First-principles data

calcium yttrium boride (CaYB4) (P6/mmm, #191) | HSEsol+SOC (remark: without LO-TO splitting) | top zone-centre optical mode 661 cm-1
barium calcium oxide (Ba2CaO3) (Immm, #71), in the unit cell of Ba2SrO3 | GGA-PBEsol | calculated bandgap 2.1 eV
barium yttrium bismuth oxide (Ba4Y3BiO10) (P1, #1) | GGA-PBEsol | ΔH_f -2.8 eV per atom
half-Heusler YPdSb | PBEsol on HSE06 bands + SOC | 300 K electron mobility averaged over x, y and z 117.6 cm2/V·s | electron mobility (strain-plane average, 300 K) 117.6 cm2/V·s | out-of-plane electron mobility at 300 K under in-plane strain 117.6 cm2/V·s | directionally averaged hole mobility at 300 K 1269 cm2/V·s | 300 K average hole mobility in the plane of the applied strain 1269 cm2/V·s | hole drift mobility perpendicular to the plane of strain (T = 300 K) 1269 cm2/V·s